First-principles data

Within r2SCAN, Sc3IrO [Cmcm] is found to have an average QTAIM charge of Sc of 1.47 e, an average QTAIM charge of Ir of -2.78 e and an average QTAIM charge of O of -1.53 e.
Within r2SCAN, Gd1 Pd1 Tl1 [P-62m, #189] is found to have an average QTAIM charge of Gd of 1.55 e, an average QTAIM charge of Pd of -1.09 e and an average QTAIM charge of Tl of -0.47 e.
Within r²SCAN+rVV10, Al1 Bi1 S3 [P21/c, #14] is found to have an average QTAIM charge of Bi of 1.38 e, an average QTAIM charge of Al of 2.35 e and an average QTAIM charge of S of -1.24 e.
Within r²SCAN+rVV10, Br4 Cl2 Cs2 Te1 [I4/mmm, #139] is found to have an average QTAIM charge of Cs of 0.87 e, an average QTAIM charge of Te of 1.55 e, an average QTAIM charge of Br of -0.52 e and an average QTAIM charge of Cl of -0.61 e.